According to r²SCAN, Hf2CoCuSn2 [P-4m2] has a volume of 19.0 Å³ per atom. At the HSE level, In2TeO6 [P321] shows a volume of 12.3 Å³ per atom.